Computed values

- spinel MgSc₂Te₄, interstitial H atom: the study of a defect in DD-RSH-CAM (with r2SCAN+rVV10's lattice and size correction) depth of the defect donor level below the conduction band edge (DD-RSH-CAM functional) 0.40 eV, DD-RSH-CAM acceptor transition level of the defect relative to the valence band maximum 0.96 eV, distance of the deepest charge transition level from the closer band edge, calculated with DD-RSH-CAM 0.40 eV, DD-RSH-CAM defect formation energy of the +1 hydrogen interstitial at the valence band edge (relative to gaseous H₂) 1.08 eV
- ordered Sb₂Se₂.₂₅S₀.₇₅ [P1̄], interstitial Ga atom: a hydrogen-like model (on r2SCAN+rVV10's band mass) (remark: a hydrogen-like estimate) depth of the defect donor level below the conduction band edge (DD-RSH-CAM functional) 0.00 eV
- Sr₃MoO₆ [R3̄], Ag on the Sr site: the study of a defect in DD-RSH-CAM (with r2SCAN's lattice and size correction) depth of the defect donor level below the conduction band edge (DD-RSH-CAM functional) 3.24 eV, DD-RSH-CAM acceptor transition level of the defect relative to the valence band maximum 2.33 eV, distance of the deepest charge transition level from the closer band edge, calculated with DD-RSH-CAM 2.33 eV
- BeTe [F-43m], Te vacancy: the study of a defect in DD-RSH-CAM (with r2SCAN's lattice and size correction) depth of the defect donor level below the conduction band edge (DD-RSH-CAM functional) 1.31 eV, DD-RSH-CAM acceptor transition level of the defect relative to the valence band maximum 2.39 eV, distance of the deepest charge transition level from the closer band edge, calculated with DD-RSH-CAM 1.45 eV
- Al₄SnO₇ [Pmn2₁], interstitial F atom: the study of a defect in DD-RSH-CAM (with r2SCAN's lattice and size correction) depth of the defect donor level below the conduction band edge (DD-RSH-CAM functional) 3.68 eV, DD-RSH-CAM acceptor transition level of the defect relative to the valence band maximum 2.55 eV, distance of the deepest charge transition level from the closer band edge, calculated with DD-RSH-CAM 2.55 eV
- ordered Hg₀.₂Cd₀.₈S [R3m], interstitial Cl atom: the study of a defect in DD-RSH-CAM (with r2SCAN+rVV10's lattice and size correction) depth of the defect donor level below the conduction band edge (DD-RSH-CAM functional) 0.43 eV, DD-RSH-CAM acceptor transition level of the defect relative to the valence band maximum 1.58 eV, distance of the deepest charge transition level from the closer band edge, calculated with DD-RSH-CAM 0.43 eV
- B-Ta₂O₅, Li on the Ta site: the study of a defect in DD-RSH-CAM (with r2SCAN's lattice and size correction) depth of the defect donor level below the conduction band edge (DD-RSH-CAM functional) 3.47 eV, DD-RSH-CAM acceptor transition level of the defect relative to the valence band maximum 2.23 eV, distance of the deepest charge transition level from the closer band edge, calculated with DD-RSH-CAM 2.70 eV
- LaBiO3 [R3c], interstitial H: the study of a defect in DD-RSH-CAM (with r2SCAN's lattice and size correction) depth of the defect donor level below the conduction band edge (DD-RSH-CAM functional) 1.60 eV, DD-RSH-CAM acceptor transition level of the defect relative to the valence band maximum 3.71 eV, distance of the deepest charge transition level from the closer band edge, calculated with DD-RSH-CAM 1.60 eV, DD-RSH-CAM defect formation energy of the +1 hydrogen interstitial at the valence band edge (relative to gaseous H₂) -2.21 eV
- wurtzite SiC, interstitial Ni atom: the study of a defect in DD-RSH-CAM (with r2SCAN's lattice and size correction) depth of the defect donor level below the conduction band edge (DD-RSH-CAM functional) 1.36 eV, distance of the deepest charge transition level from the closer band edge, calculated with DD-RSH-CAM 1.36 eV
- ordered In₀.₈₇₅Al₀.₁₂₅As [F4̄3m], Ga on the As site: the study of a defect in DD-RSH-CAM (with r2SCAN+rVV10's lattice and size correction) depth of the defect donor level below the conduction band edge (DD-RSH-CAM functional) 0.46 eV, DD-RSH-CAM acceptor transition level of the defect relative to the valence band maximum 0.72 eV, distance of the deepest charge transition level from the closer band edge, calculated with DD-RSH-CAM 0.33 eV
- Sr5Bi3N [I4/mcm], interstitial Bi: the study of a defect in DD-RSH-CAM (with r2SCAN+rVV10's lattice and size correction) depth of the defect donor level below the conduction band edge (DD-RSH-CAM functional) 0.30 eV, DD-RSH-CAM acceptor transition level of the defect relative to the valence band maximum 0.92 eV, distance of the deepest charge transition level from the closer band edge, calculated with DD-RSH-CAM 0.30 eV
- Ge8Se7S [P-1], interstitial Ag: the study of a defect in DD-RSH-CAM (with r2SCAN+rVV10's lattice and size correction) depth of the defect donor level below the conduction band edge (DD-RSH-CAM functional) 0.07 eV, distance of the deepest charge transition level from the closer band edge, calculated with DD-RSH-CAM 0.07 eV
- La₄Bi₂O₉ [P1], Sn on the Bi site: the study of a defect in DD-RSH-CAM (with r2SCAN's lattice and size correction) depth of the defect donor level below the conduction band edge (DD-RSH-CAM functional) 1.35 eV, DD-RSH-CAM acceptor transition level of the defect relative to the valence band maximum 3.32 eV, distance of the deepest charge transition level from the closer band edge, calculated with DD-RSH-CAM 1.35 eV
- β-Ga₂O₃ [C2/m], Ga interstitial: a hydrogen-like model (on r2SCAN's band mass) (remark: a hydrogen-like estimate) depth of the defect donor level below the conduction band edge (DD-RSH-CAM functional) 0.03 eV
- Pb₂Ti₃O₈ [C2/m], interstitial Cl atom: the study of a defect in DD-RSH-CAM (in r2SCAN+rVV10's lattice) depth of the defect donor level below the conduction band edge (DD-RSH-CAM functional) 2.37 eV, DD-RSH-CAM acceptor transition level of the defect relative to the valence band maximum 1.48 eV, distance of the deepest charge transition level from the closer band edge, calculated with DD-RSH-CAM 1.48 eV
- CeHf₃O₈ [P1], In on the Hf site: the study of a defect in DD-RSH-CAM (with r2SCAN's lattice and size correction) depth of the defect donor level below the conduction band edge (DD-RSH-CAM functional) 4.01 eV, DD-RSH-CAM acceptor transition level of the defect relative to the valence band maximum 1.73 eV, distance of the deepest charge transition level from the closer band edge, calculated with DD-RSH-CAM 1.73 eV